First-principles data

Ti2Nb4In3C3 in C2/c by r²SCAN => first-neighbor distance r(Ti–C) 2.14 Å, first-neighbor distance r(Nb–C) 2.17 Å, first-neighbor distance r(Ti–In) 3.02 Å
KPbTaSe4 in P21/m by r²SCAN+rVV10 => first-neighbor distance r(Ta–Se) 2.39 Å, first-neighbor distance r(Pb–Se) 3.04 Å, first-neighbor distance r(K–Se) 3.29 Å
Mg3Pd2Ga9 in Immm by r²SCAN => smallest gallium–gallium separation d_min 2.51 Å, first-neighbor distance r(Pd–Ga) 2.63 Å, first-neighbor distance r(Mg–Pd) 2.87 Å, first-neighbor distance r(Mg–Ga) 2.98 Å
C3H8NO6PZn in P21/c by r²SCAN+rVV10 => first-neighbor distance r(H–O) 0.99 Å, first-neighbor distance r(N–H) 1.03 Å, first-neighbor distance r(H–C) 1.09 Å, first-neighbor distance r(C–O) 1.24 Å, first-neighbor distance r(P–O) 1.52 Å, first-neighbor distance r(Zn–O) 1.92 Å
Ag3ZnCl6 in Cmc21 by r²SCAN => first-neighbor distance r(Zn–Cl) 2.23 Å, first-neighbor distance r(Ag–Cl) 2.47 Å
C16H30N4O2S2 in P-1 by r²SCAN+rVV10 => first-neighbor distance r(H–N) 1.02 Å, first-neighbor distance r(C–H) 1.09 Å, first-neighbor distance r(C–O) 1.23 Å, first-neighbor distance r(C–N) 1.34 Å, first-neighbor distance r(C–S) 1.67 Å
Li2MgPuS4 in P2/m by r²SCAN => first-neighbor distance r(Mg–S) 2.62 Å, first-neighbor distance r(Li–S) 2.64 Å, first-neighbor distance r(Pu–S) 2.64 Å
NbCo4B2 in Cmmm by r²SCAN => smallest boron–boron separation d_min 1.75 Å, first-neighbor distance r(Co–B) 2.12 Å, first-neighbor distance r(Nb–B) 2.54 Å
Fe9(PO4)8 in P-1 by r²SCAN+U => first-neighbor distance r(P–O) 1.50 Å, first-neighbor distance r(Fe–O) 1.83 Å
Fe4Nb2O9 in Cc by r²SCAN+U => first-neighbor distance r(Nb–O) 1.88 Å, first-neighbor distance r(Fe–O) 1.99 Å
Ca6ZnGa5 in Cmmm by r²SCAN => first-neighbor distance r(Ca–Ga) 3.14 Å, first-neighbor distance r(Ca–Zn) 3.16 Å
K2TcI2Cl4 in C2/m by r²SCAN+rVV10 => first-neighbor distance r(Tc–Cl) 2.37 Å, first-neighbor distance r(Tc–I) 2.74 Å, first-neighbor distance r(K–Cl) 3.21 Å
Rb4Zr6BCl18 in C2/m by r²SCAN+rVV10 => first-neighbor distance r(Zr–B) 2.33 Å, first-neighbor distance r(Zr–Cl) 2.53 Å, first-neighbor distance r(Rb–Cl) 3.13 Å
BaThS3 in Pnma by r²SCAN+rVV10 => first-neighbor distance r(Th–S) 2.73 Å, first-neighbor distance r(Ba–S) 3.06 Å
Gd3CuGeS7 in P63 by r²SCAN => first-neighbor distance r(Ge–S) 2.18 Å, first-neighbor distance r(Cu–S) 2.23 Å, first-neighbor distance r(Gd–S) 2.77 Å
HfRh2Zn in Fm-3m by r²SCAN => first-neighbor distance r(Hf–Rh) 2.70 Å, first-neighbor distance r(Rh–Zn) 2.70 Å
La2RuAgGa in P21/m by r²SCAN => first-neighbor distance r(Ru–Ga) 2.48 Å, first-neighbor distance r(Ag–Ga) 2.65 Å, first-neighbor distance r(La–Ru) 2.80 Å
Ti3Ag in P4/nmm by r²SCAN => smallest titanium–titanium separation d_min 2.84 Å, smallest silver–silver separation d_min 2.89 Å
Y2Mo4Si3C3 in C2/c by r²SCAN => first-neighbor distance r(Mo–C) 2.08 Å, first-neighbor distance r(Y–C) 2.43 Å, first-neighbor distance r(Mo–Si) 2.70 Å
La2RhSi3 in Fmmm by r²SCAN => smallest silicon–silicon separation d_min 2.39 Å, first-neighbor distance r(Rh–Si) 2.40 Å, first-neighbor distance r(La–Rh) 3.23 Å, first-neighbor distance r(La–Si) 3.24 Å
VNi9Sb2 in P4/mmm by r²SCAN => smallest nickel–nickel separation d_min 2.46 Å, first-neighbor distance r(V–Ni) 2.46 Å, first-neighbor distance r(Ni–Sb) 2.57 Å
ScNbSi2O8 in I-4m2 by r²SCAN => first-neighbor distance r(Si–O) 1.62 Å, first-neighbor distance r(Nb–O) 2.04 Å, first-neighbor distance r(Sc–O) 2.10 Å
C16H12Cl3FeN2O2 in P-1 by r²SCAN+rVV10 => first-neighbor distance r(H–C) 1.08 Å, first-neighbor distance r(N–C) 1.28 Å, first-neighbor distance r(C–O) 1.31 Å, smallest carbon–carbon separation d_min 1.38 Å, first-neighbor distance r(C–Cl) 1.74 Å, first-neighbor distance r(Fe–O) 1.91 Å
C20H22AuF6N2O6Sb in P-1 by r²SCAN+rVV10 => first-neighbor distance r(H–C) 1.08 Å, first-neighbor distance r(N–C) 1.16 Å, first-neighbor distance r(C–O) 1.33 Å, smallest carbon–carbon separation d_min 1.38 Å, first-neighbor distance r(Sb–F) 1.89 Å, first-neighbor distance r(N–Au) 1.93 Å
Cs2HgO2 in I4/mmm by r²SCAN+rVV10 => first-neighbor distance r(Hg–O) 1.96 Å, first-neighbor distance r(Cs–O) 2.90 Å
Pd4Cu3Ga in I4/mmm by r²SCAN => first-neighbor distance r(Pd–Cu) 2.58 Å, first-neighbor distance r(Pd–Ga) 2.59 Å
Mg4TiZn5 in P4/mmm by r²SCAN => first-neighbor distance r(Ti–Zn) 2.73 Å, first-neighbor distance r(Mg–Zn) 2.82 Å
LaNiO3 in R-3c by r²SCAN+U => first-neighbor distance r(Ni–O) 1.95 Å, first-neighbor distance r(La–O) 2.45 Å
spinel Y2MgS4 in Fd-3m by r²SCAN => first-neighbor distance r(Mg–S) 2.50 Å, first-neighbor distance r(Y–S) 2.74 Å
RbTlNpBr6 in P-31c by r²SCAN+U => first-neighbor distance r(Np–Br) 2.78 Å, first-neighbor distance r(Tl–Br) 3.35 Å, first-neighbor distance r(Rb–Br) 3.44 Å
GdFeB4 in Pbam by r²SCAN => smallest boron–boron separation d_min 1.70 Å, first-neighbor distance r(Fe–B) 2.25 Å, first-neighbor distance r(Gd–B) 2.61 Å
Bi2TeO5 in P21/c by r²SCAN => first-neighbor distance r(Te–O) 1.86 Å, first-neighbor distance r(Bi–O) 2.14 Å